monoclinic zirconia [P21/c, monoclinic], W at the Zr position (W_Zr), 1/8 substitution by SCAN -> net spin magnetisation per cell 2 μB
Mg4MnSTe4 [I-4], (100) surface, 9.8 Å film by HISS -> magnetic moment per atom 0.50 μB/atom